Within rev-vdW-DF2, an ordered monolayer of the phosphonic acid C12H27O3P (R-PO(OH)2 → RPO3H* + H*, R = dodecyl, H* on a surface anion) on unmodified WO3(001) in the monoclinic phase (surface density 1.84 molecules per nm², 1 in each cell) (remark: this kind of calculation missed its lab check; protons moved, so the layer isn't quite the equation's product) is found to have a film thickness from the topmost atom of the uncoated substrate to the topmost atom of the monolayer, ignoring hydrogen of 6.4 Å.
An ordered monolayer of the carboxylic acid C9H18O2 (R-COOH → RCOO* + ½ H2, R = octyl) on pristine (111) facet of Au (surface density 5.49 molecules per nm², 2 in each cell) was studied in rev-vdW-DF2 (remark: this kind of calculation missed its lab check; without the herringbone reconstruction), where its film thickness from the topmost atom of the uncoated substrate to the topmost atom of the monolayer, ignoring hydrogen equals 11.6 Å.
An ordered monolayer of the silanetriol C11H26O4Si (O-H* + R-Si(OH)3 → O-Si(OH)2R* + H2O, R = 11-hydroxyundecyl) on hydroxylated (0001) surface of α-quartz SiO2 (geminal silanols, 9.7 OH/nm²) (surface density 3.25 molecules per nm², 2 in each cell) was studied in rev-vdW-DF2 (remark: this kind of calculation missed its lab check; the silanes aren't cross-linked; includes a rearrangement of the surface), where its film thickness from the topmost atom of the uncoated substrate to the topmost atom of the monolayer, ignoring hydrogen equals 11.2 Å.
An ordered monolayer of the phosphonic acid C8H19O3P (R-PO(OH)2 → RPO3H* + H*, R = octyl, H* on a surface anion) on bare wurtzite ZnO(10-10) (2.98 molecules per nm², 1 per cell) was studied in rev-vdW-DF2 (remark: this kind of calculation missed its lab check), where its film thickness from the topmost atom of the uncoated substrate to the topmost atom of the monolayer, ignoring hydrogen equals 9.0 Å.
Within rev-vdW-DF2, an ordered monolayer of the alkyne C14H26 (R-C≡CH → RCC* + ½ H2, R = dodecyl) on pristine (110) facet of W (surface density 3.54 molecules per nm², 1 in each cell) (remark: this kind of calculation missed its lab check) is found to have a film thickness from the topmost atom of the uncoated substrate to the topmost atom of the monolayer, ignoring hydrogen of 11.4 Å.
Within rev-vdW-DF2, an ordered monolayer of the phosphonic acid C8H19O3P (R-PO(OH)2 → RPO3* + H2, R = octyl) on bare Cu(111) (5.21 molecules per nm², 2 per cell) (remark: this kind of calculation missed its lab check; includes a rearrangement of the surface) is found to have a film thickness from the topmost atom of the uncoated substrate to the topmost atom of the monolayer, ignoring hydrogen of 12.0 Å.
Within rev-vdW-DF2, an ordered monolayer of the sulfonic acid C10H5F17O3S (R-SO3H → RSO3* + H*, R = 1H,1H,2H,2H-perfluorodecyl, H* on a surface anion) on bare α-Al2O3(0001) slab (surface density 2.04 molecules per nm², 2 in each cell) (remark: this kind of calculation missed its lab check; a surface atom has sunk, which raises the work function, and another form may be as low) is found to have a film thickness from the topmost atom of the uncoated substrate to the topmost atom of the monolayer, ignoring hydrogen of 10.2 Å.
Within rev-vdW-DF2, an ordered monolayer of the alcohol C18H38O (R-OH → RO* + H*, R = octadecyl, H* on a surface anion) on unmodified HfO2(001) in the monoclinic phase (surface density 3.79 molecules per nm², 1 in each cell) (remark: this kind of calculation missed its lab check) is found to have a film thickness from the topmost atom of the uncoated substrate to the topmost atom of the monolayer, ignoring hydrogen of 16.0 Å.